First-principles data

Formula, Symmetry, Case, Functional, Result
rhombohedral LaGd15Bi16O48, #146, -, r²SCAN, atomic volume 16 Å^3/atom
Heusler Au2ZrIn, #225, -, r2SCAN+rVV10, calculated electronic band gap 0.0 eV
orthorhombic As2SO6, #18, -, r2SCAN+rVV10, shear modulus μ 14 GPa; Young's modulus E 36 GPa
monoclinic Zn2Sn2As3P, #5, -, "the study of doping limits (r2SCAN+rVV10, against HSE06's band edges)", n-type doping limit below the conduction band minimum -0.10 eV; p-type pinning energy relative to the VBM -0.15 eV; doping limit (lesser of n-type and p-type) -0.15 eV
orthorhombic Ca3Cu2Zn3, #63, -, r²SCAN, mean energy for a set of vacant lattice sites 0.87 eV
Mg4Te3S, Pmm2, "neutral S vacancy, S-rich", r²SCAN, formation enthalpy 4.8 eV
tetragonal AgCuCdSiSe4, #82, -, HSE06 with spin-orbit coupling, calculated electronic band gap 1.3 eV
monoclinic Fe5Co4Ge, #12, (100) slab, r²SCAN, r²SCAN ΔE_ads(O) -0.593 eV
tetragonal Sc6Rh5, #139, -, r²SCAN, bulk modulus B 129 GPa
trigonal SrZrTeO6, #149, "(11-20) slab, against: InP", r²SCAN, ionisation energy I at the semilocal level 7.64 eV; electron affinity at the semilocal level 4.18 eV; E_CBM − E_CBM(InP) at the semi-local DFT level 0.16 eV; semilocal valence band offset (hole barrier) from InP 2.27 eV; limiting barrier height for carriers from InP without a hybrid functional 0.16 eV
tetragonal Y4Ni3Bi8, #111, -, r2SCAN+rVV10, total magnetic moment per atom 0.0 μB/atom
orthorhombic Sc3Zr2N5, #71, -, r²SCAN, atomic volume 12 Å^3/atom